- Si, Sc_i, charge +2, spin 1/2, about C3v symmetry, nucleus: Sc with 10 Si at 2.49 to 2.83 Å, part of the defect and with the most spin: PBEsol on HSE06 geometries (remark: not checked against measurements) ⁴⁵Sc quadrupolar coupling constant C_Q 4.90 MHz